Computed values

r2SCAN molecular dynamics predicts that the recoil ejection of ZnCl from the surface of rearranged form of amorphous InGaZnO4 with OH, then modified (OH replaced by Cl: 6.9 per nm²) (kick along the outward normal to the group ZnCl as a whole with ligands that it shared with its neighbours, which has 3 Zn-O, 1 Zn-Cl and 2 Cl-Zn bonds to the surface and whose Zn lies 1.70 Å below the highest atom, 1.16 nm² cell at 0 K, one trajectory after a recoil of 13.2 eV) (remark: a learned potential made the glass) has an attractive force drawing ZnCl back to the surface after 10.25 fs of 3.14 eV/Å, an attractive force drawing ZnCl back to the surface after 21.63 fs of 3.01 eV/Å, an attractive force drawing ZnCl back to the surface after 33.74 fs of 1.94 eV/Å, an attractive force drawing ZnCl back to the surface after 46.46 fs of 1.77 eV/Å, an attractive force drawing ZnCl back to the surface after 59.17 fs of 2.28 eV/Å and an attractive force drawing ZnCl back to the surface after 71.74 fs of 2.34 eV/Å.